Simulation summary

DFT (r2SCAN) predicts that Sn_Al in ZnAl₂Se₄ (zinc aluminum selenide) (I-42m, tetragonal) (1-in-10 replacement) has a net spin magnetization integrated over the cell of 0.995 μB and a largest atomic spin magnetic moment of 0.166 μB. hybrid DFT (HSE06) predicts that a Mn₂AuN(11-20) slab (R-3m, rhombohedral) (7.2 Å thin film) (remark: doubtful) has a work function Φ of 4.11 eV. hybrid DFT (HSE06) predicts that an ilmenite nickel(II) titanate(11-20) slab (7.5 Å thin film) (remark: not the ground state) has a mean nearest-neighbour distance of 1.873 Å, a film thickness t from the outermost nuclear positions of 6.913 Å and a shortest interatomic distance d_min of 1.717 Å. hybrid DFT (HSE06) gives V_La× in LiLa₂FeO₆ (R-3, rhombohedral) (supercell size: 40 atoms) (remark: not the ground state) a computed HOMO-LUMO energy gap ΔE_HL of 1.401 eV, a net spin magnetization integrated over the cell of 15 μB and a largest atomic spin magnetic moment of 2.744 μB. LAK gives a Sr₂SbBr(11-20) slab (R-3m, rhombohedral) (11.9 Å thin film) (remark: doubtful: it includes the strain energy of another functional's geometry) a surface energy of 0.58 J/m^2. DFT (r2SCAN) gives W₄C₃ (I4/mmm, tetragonal) a density of electronic states g(E) within roughly 0.4 eV on either side of the Fermi level of 0.382 states/eV per atom. DFT (PBEsol) predicts that Y₃CoTe (P2₁/m, monoclinic) has a frequency of the lowest Γ-point optical mode (negative values denote imaginary frequencies) of 64.83 1/cm. DFT (r2SCAN) gives Se_Sb (site 3 of 4) in InAl₅As₂Sb₄ (P3m1, trigonal) (1-in-12 replacement) (remark: doubtful) a ΔE_sub of -0.08 eV.